Q: What does HSE06 give for Ag₃Ni₂Rh (space group P4/mmm) (remark: doubtful)?
A: The formation energy per atom is 0.19 eV/atom.

Task: estimate the evGW0@r2SCAN result for β-cristobalite silica (space group I4̄2d) (shear strain of +1.5% between the [110] and [001] directions).
Answer: calculated Eg 9.47 eV
As measured, unstrained SiO2 (quartz, P3121) has a band gap of 9.0 eV (approximate).

Q: What does r2SCAN give for MoNbTaP₃ (space group Cm)?
A: The volumetric mass density is 8.317 g/cm³, the mean NN distance is 2.490 Å, the unit-cell edge length a is 8.687 Å, the lattice constant b is 3.295 Å, the lattice parameter c is 6.591 Å and the β (conventional cell) is 101.6 deg.

Task: estimate the HSE06 result for SrGe₂Bi (space group P4/mmm) (remark: without LO-TO splitting).
Answer: ω_max(Γ) 161 cm⁻¹